Calculated properties

Compound & Space group & Method & Remark & E_mix (ref. Pd4Au4Bi and Pd4Cd4Bi, both I4/mmm) [meV atom⁻¹] \\
\hline
Pd8Cd5Au3Bi2 & Cm & HISS & doubtful: it includes the strain energy of another functional's geometry & -47.36 \\